DFT results

amorphous HfO2 on monolayer MoS2, S atom (bonded to 3 Mo at 2.35 to 2.37 Å; 3.1 Å from the defect's centre; 1.5 Å into the monolayer MoS2 from the other interface) at an S vacancy (charge -1; spin moment 1 μB; 1.5 Å into the monolayer MoS2 from the interface) in a stack by PBEsol ΔSCF on HSE06+D3(BJ) geometries (remark: atoms' shifts narrowly missed their lab check; one small model of the interface) → S 2p binding-energy shift excluding final-state screening, vs. the same atom with no defect -0.58 eV, final-state component of the S 2p CLS vs. the same atom in the defect-free cell 0.12 eV
Si, S-Ni pair (S<sub>Si</sub>–Ni<sub>i</sub>), charge 0, atom: S with 1 Ni at 2.17 Å and 3 Si at 2.22 to 2.37 Å, part of the defect by r2SCAN ΔSCF (remark: such values missed their lab check, which had only other elements; one k-point can split like atoms by about 0.3 eV) → S 2p BE shift due to initial-state effects, relative to the S-on-Si defect at q = 0 -0.34 eV
monolayer WS<sub>2</sub> capped with amorphous HfO<sub>2</sub>, S atom (bonded to 3 W at 2.37 to 2.38 Å; 3.2 Å from the defect's centre; 1.4 Å into the monolayer WS2 from the other interface) at an S vacancy (charge -1; spin moment 1 μB; 1.5 Å into the monolayer WS2 from the interface) in a stack by PBEsol ΔSCF on HSE06+D3(BJ) geometries (remark: atoms' shifts narrowly missed their lab check; one small model of the interface) → S 2p binding-energy shift excluding final-state screening, vs. the same atom with no defect -0.59 eV, final-state component of the S 2p CLS vs. the same atom in the defect-free cell 0.09 eV